Computed values

N-decorated regular C-C bond near the interface of SiO$_{2}$ on polar 4H-SiC faces, model 4, d = 1.1 Å into 4H-SiC, interface 1: SiO$_{2}$/Si-face 4H-SiC(0001) by r2SCAN (remark: one site in one model; one charge is only metastable; the passivant doesn't stay bonded at the defect; the defect moves or rebonds away from this site; includes a wider rearrangement of the stack; the same calculation in HSE06 missed its lab check) → transition level above valence band of 4H-SiC (+2/+1) -0.76 eV